Simulation summary

amorphous SiO2 after drying, with 1.4 free OH/nm² and exposed, strained Si centers, surface Si atom (bonded to 3 O, and to Cl of the adsorbate; 1.5 Å below the adsorbate-free surface's top heavy atom) beside reacted SiCl4 (split into Cl3Si (on O) and Cl (on Si)), surface coverage 0.69 nm⁻² / r2SCAN ΔSCF on r2SCAN+rVV10 geometries (remark: its lab check passed, but had no case like this; one small patch, and a learned potential made the glass; the surface is metastable, as it has a lower form; other products may be lower) / Si 2p3/2 core ionization energy (relative to the vacuum level of the surface with no adsorbate, calibrated using one experimental peak) 109.13 eV / ΔBE(Si 2p3/2) vs. the substrate peak 0.32 eV / Si 2p3/2 initial-state shift vs. the substrate line 0.42 eV / core-hole screening contribution to the Si 2p3/2 BE shift relative to the substrate signal -0.10 eV
bare Si(100), with buckled dimers (p(2×2)), surface Si atom (bonded to 3 Si, and to C of the adsorbate; 0.3 Å below the adsorbate-free surface's top heavy atom; one of 4 alike) beside intact adsorbed thiophene, coverage 0.85 per nm² / PBEsol ΔSCF on r2SCAN+rVV10 geometries (remark: its lab check passed, but had no case like this) / Si 2p3/2 core ionization energy (relative to the vacuum level of the surface with no adsorbate, calibrated using one experimental peak) 104.35 eV / ΔBE(Si 2p3/2) vs. the substrate peak 0.01 eV